First-principles data

Hf₂NbSi₂Ge (space group Cmmm, orthorhombic) by PBEsol+DMFT -> long-time d-shell moment in the paramagnet (maximum over sites) 0.116 μB, largest instantaneous d-electron local moment 1.696 μB, quasiparticle mass enhancement 1.041
Ba₃SrCo₂O₉ (space group P3̄m1, trigonal), on the lattice of Ba3SrIr2O9 by PBEsol+DMFT -> long-time d-shell moment in the paramagnet (maximum over sites) 1.963 μB, largest instantaneous d-electron local moment 2.331 μB